First-principles data

Calculations on the product-side complex on the gas-phase ligand-exchange pathway from WO2Cl2 + Ga(CH3)3 to WO2(CH3)Cl + Ga(CH3)2Cl (2S+1 = 1) with ωB97X-D3(BJ) yield a W-Cl distance (bond that the reaction breaks) of 2.67 Å, a W-Cl Mayer bond order (bond that the reaction breaks) of 0.46, a Ga-C distance (bond that the reaction breaks) of 4.11 Å, a Ga-C Mayer bond order (bond that the reaction breaks) of 0.00, a W-C distance (bond that the reaction forms) of 2.11 Å and a W-C Mayer bond order (bond that the reaction forms) of 1.10.
Calculations on Ge(111), with one Cl on each top Ge atom, after adsorbing 6.4 Cl per nm² (1.25 nm² cell) with r2SCAN+rVV10 (remark: a rebuilt layer, which a real surface needn't reach) yield a mean Bader charge before the modification (lifted surface Ge bonded to 1 Cl of the added atoms) of 0.52 e and a mean Bader charge after the modification (lifted surface Ge bonded to 1 Cl of the added atoms) of 1.02 e.
Calculations on the reaction Ge-Se + NH3 → Ge-NH2 + H-Se of one molecule with one Ge-Se bond in amorphous GeSe2 (at one 2.4 Å bond picked for a low product, with the attacked Ge bonded to 4 Se, and the leaving Se to 1 Se and 1 Ge at an angle of 108° to the bond) with r2SCAN+rVV10 (remark: barely checked against measurements; a learned potential made the glass; probably about 0.2 eV too low, to judge by coupled cluster on molecules; the highest of 2 saddles; a higher saddle may lie on the way) yield a transition-state energy (relative to the free gas and the empty glass) of 0.53 eV and an activation barrier (from the molecule's lowest state beside the bond) of 0.24 eV.
Calculations on He migration by the interstitial mechanism in NbAl3 (I4/mmm) (in the slowest direction, along [001]) with r2SCAN + harmonic transition-state theory (remark: not checked against measurements; one hop wasn't confirmed by a DFT saddle, so a barrier may be higher; most of the impurity would be trapped at vacancies, so a measured diffusivity would be lower) yield a log10 of the diffusivity in m²/s (100 °C) of -23.3, a log10 of the diffusivity in m²/s (400 °C) of -15.3, a log10 of the diffusivity in m²/s (800 °C) of -11.6, an activation energy of diffusion (Arrhenius slope at 400 °C) of 1.33 eV and a log10 of the diffusion prefactor D0 in m²/s (400 °C) of -5.4.
With rev-vdW-DF2, we obtain for an ordered monolayer of the alkyne C14H26 (R-C≡CH → RCC* + ½ H2, R = dodecyl) on unmodified aluminum (111) (4.84 × 10¹⁴ molecules/cm², 1 per cell) (remark: this kind of calculation missed its lab check; such tilts were far too large) a tilt of the tails from the surface normal of 36 degrees.
With r2SCAN+rVV10, we obtain for a shorted capacitor of wurtzite Al0.67Sc0.33N (0001) between Ru(0001) electrodes (8 cation planes thick, ordered alloy with zigzag chains of the rarer cation, hcp Ru strained to fit the film, abrupt single-domain model, with 1/3 N added for each outermost cation at its top interface, polarized away from the top interface, planes counted from the interface that the polarization points away from) (remark: not checked against measurements) an out-of-plane polar cation-anion offset in cation plane 7 of 0.49 Å and an out-of-plane polar cation-anion offset in cation plane 8 of 0.53 Å.
Calculations on an O atom (bonded to 4 In; 3.55 Å from the defect) at an O vacancy (charge 0; the missing O was bonded to 4 In; nearest metals In at 1.9 Å, In at 2.2 Å, In at 2.3 Å, In at 2.7 Å and In at 3.9 Å) in a-InGaZnO (In:Ga:Zn = 4:1:1) with LAK on r2SCAN geometries (remark: such values missed their lab check; a learned potential made the glass) yield a quadrupole coupling C_Q of ¹⁷O of 2.47 MHz.
Calculations on the reaction PHC(CH3)3* → PH* + H* + CH2C(CH3)2(g) (β-hydride elimination; the group's β H atom goes to a surface P atom that is bonded to its site) at two bonded surface atoms (Ga-PHC(CH3)3 and P-H) on otherwise clean (110)-oriented GaP surface (surface cell area 1.25 nm²) with r2SCAN+rVV10 yield a zero-point correction to the activation barrier of -0.22 eV and a zero-point correction to the reaction energy (to the separated products) of -0.17 eV.
Calculations on antipolar Pbca-ZrO2 with 6.25% of the host cations replaced by calcium and 6.25% by molybdenum (fully relaxed Zr28Ca2Mo2O64 supercell, one special quasi-random structure) with r2SCAN+rVV10 (remark: not checked against measurements) yield an energy relative to the polar Pca21 phase of -10.2 meV per formula unit.
With PBE0-D3(BJ)//ωB97X-D3(BJ), we obtain for the exchange reaction GaF3(g) + SiCl(CH3)3(g) → GaClF2(g) + SiF(CH3)3(g) (remark: not checked against measurements) a reaction enthalpy at 298 K of -70.8 kJ/mol.
With transition-state theory on RPBE with r2SCAN+rVV10's prefactor, we obtain for a single Ga adatom on Cu(111) (remark: the same calculation in r2SCAN+rVV10 missed its lab check on barriers; only a scale, as the barrier is under 3 kT) a rate per path of hopping in the easiest direction (25 °C) of 3.2e+11 s⁻¹, a rate per path of hopping in the easiest direction (100 °C) of 4.4e+11 s⁻¹, a rate per path of hopping in the easiest direction (250 °C) of 6.1e+11 s⁻¹ and a rate per path of hopping in the easiest direction (400 °C) of 7.4e+11 s⁻¹.
Calculations on the gas-phase oxidative addition Rh(EtCp) + HF → RhH(EtCp)F with transition-state theory with Eckart tunneling on PW6B95-D3(BJ)//ωB97X-D3(BJ) (remark: the same calculation in ωB97M-V missed its lab check on rates; needs a change of spin, so may be far slower; another path, which needs no crossing of spins, may set the rate; may be far slower at low pressure) yield a log10 of the rate constant in cm³ molecule⁻¹ s⁻¹ (100 °C, singlet path, high-pressure limit) of -16.3, a log10 of the rate constant in cm³ molecule⁻¹ s⁻¹ (200 °C, singlet path, high-pressure limit) of -15.7, a log10 of the rate constant in cm³ molecule⁻¹ s⁻¹ (300 °C, singlet path, high-pressure limit) of -15.4 and a log10 of the rate constant in cm³ molecule⁻¹ s⁻¹ (400 °C, singlet path, high-pressure limit) of -15.1.
With r2SCAN on r2SCAN+rVV10 geometries, we obtain for a Br atom (bonded to Br, and to Hf of the surface) of intact adsorbed Br2 on hydroxylated monoclinic HfO2(-111), with 2.3 terminal OH and 2.3 bridging OH per nm² (coverage 0.76 per nm²) (remark: less sure, as electrons probably drifted into a level that the hole pulls down) a Bader charge of Br (with the core hole, counting its charge) of 0.44 e and an adsorbate's gain of Bader electrons with the core hole (which overstates the charge transfer) of 0.34.
With HSE06, we obtain for Ti on Ga's site near the interface of amorphous Al2O3 on β-Ga2O3(-201) (site 2.3 Å deep in the β-Ga2O3 layer from interface 1) (remark: one site in one model) a transition level above valence band of β-Ga2O3 (+1/0) of 3.54 eV.
Calculations on an O atom (neighbours Ga at 1.89 Å (which has 4 O), In at 2.08 Å (3 O), In at 2.17 Å (5 O); 3.21 Å from the defect) at an O vacancy holding one H (charge 0; as H on metal; the missing O was bonded to 2 In, 1 Ga and 1 Zn; nearest metals Ga at 1.8 Å, Zn at 2.0 Å, In at 2.3 Å, In at 3.6 Å and In at 3.7 Å) in amorphous InGaZnO4 (cooled at 270 K/ps) with LAK on r2SCAN geometries (remark: not checked against measurements; a learned potential made the glass; this form is never the stable one in HSE06) yield an isotropic ¹⁷O hyperfine coupling of -68.4 MHz, a principal ¹⁷O hyperfine value (smallest in size) of -56.5 MHz, a principal ¹⁷O hyperfine value (middle in size) of -57.1 MHz and a principal ¹⁷O hyperfine value (largest in size) of -91.4 MHz.
With rev-vdW-DF2, we obtain for the band of the umbrella of CH3 bonded to Al (one mode per cell) at the reacting site after the step AlMe2(OiPr) → AlMe(OiPr)* + Me* on Mo(110) (clean) (1.1 nm² supercell) (remark: such values missed their lab check in r2SCAN+rVV10; the product may have lower forms) a harmonic wavenumber of 1159 cm-1.
Calculations on vacancy-mediated bismuth diffusion in tungsten silicide (WSi2) (I4/mmm, no. 139) (on the Si sublattice, in a pair with one Si vacancy) with RPBE on r2SCAN geometries (remark: not checked against measurements; activation energies built on it missed their lab check) yield a migration barrier (within the (001) plane) of 1.07 eV, a upper bound on the migration barrier (in all three dimensions) of 1.94 eV and a top of the highest hop in which the guest moves (above the lowest guest-vacancy pair) of 0.46 eV.
Calculations on hydrogen interstitial (H_i) in a-In-Si-Zn-O with In:Si:Zn = 3:1:2 (averaged across sites) with r²SCAN (remark: a learned potential made the glass; not checked against measurements; some of its traps are shallow in r2SCAN, and may ionise in a larger cell) yield an energy as a hydroxyl beside two trapped electrons less that as a hydride (charge -1) of -0.39 eV.
Calculations on the gas-phase ligand exchange HfHF3 + BH3 → HfH2F2 + BH2F with collision-limit rate theory on ωB97M-V//ωB97X-D3(BJ) (remark: not checked against measurements; no saddle was found, and the real rate may be far lower; the pair may be trapped as a complex) yield a log10 of an upper bound on the rate constant in cm³ molecule⁻¹ s⁻¹ (100 °C, high-pressure limit) of -19.7, a log10 of an upper bound on the rate constant in cm³ molecule⁻¹ s⁻¹ (200 °C, high-pressure limit) of -17.3, a log10 of an upper bound on the rate constant in cm³ molecule⁻¹ s⁻¹ (300 °C, high-pressure limit) of -15.7 and a log10 of an upper bound on the rate constant in cm³ molecule⁻¹ s⁻¹ (400 °C, high-pressure limit) of -14.6.
With RPBE, we obtain for SiC (F-43m, no. 216) (uniaxial tension along [100] superimposed on a constant hydrostatic pressure of 4 GPa, other stress components relaxed, stress and strain relative to the hydrostatic state) a true tensile stress (at 1% tensile strain) of 3.27 GPa, a true tensile stress (at 2.5% tensile strain) of 8.34 GPa, a true tensile stress (at 5% tensile strain) of 17.2 GPa, a true tensile stress (at 7.5% tensile strain) of 26.3 GPa, a true tensile stress (at 10% tensile strain) of 35.5 GPa and a true tensile stress (at 12.5% tensile strain) of 44.5 GPa.
Calculations on vacancy-mediated platinum diffusion in hafnium carbide (HfC) (Fm-3m, no. 225) (on the C sublattice, in a pair with one C vacancy) with r²SCAN (remark: not checked against measurements) yield a solute-vacancy binding energy (positive if they attract) of 0.20 eV.
Calculations on the reaction Cu(P(CH3)3)(Cp)* → Cu(cyclo[CCHCHCHCH])(P(CH3)3)* + H* on Al/Cu-terminated η2-CuAl(001) (axes b < c < a) with r2SCAN+rVV10//rev-vdW-DF2 (remark: the same calculation in rev-vdW-DF2 missed its lab check) yield an activation barrier from the adsorbed reactant of 1.16 eV and an energy of the transition state relative to the gas-phase reactant of -0.88 eV.
Calculations on the exchange reaction ReF6(g) + Zn(C2H5)2(g) → Re(C2H5)F5(g) + Zn(C2H5)F(g) with ωB97X-D3(BJ) yield a Re-F distance (reacting bond in the first reactant) of 1.82 Å, a Re-F Mayer bond order (reacting bond in the first reactant) of 1.07, a Hirshfeld charge on the Re in the first reactant of 0.92 e, a Zn-C distance (reacting bond in the second reactant) of 1.96 Å, a Zn-C Mayer bond order (reacting bond in the second reactant) of 0.97 and a Hirshfeld charge on the Zn in the second reactant of 0.48 e.
Calculations on substitutional calcium on the aluminum site next to substitutional zirconium on the aluminum site in α-Al2O3 (q = +2, S = 1, approximate C1 symmetry) with PBEsol on HSE06 geometries yield a net spin on all the Al atoms of -0.01 electrons, a net spin on all the Ca atoms of 0.03 electrons, a net spin on all the O atoms of 1.98 electrons and a net spin on all the Zr atoms of 0.00 electrons.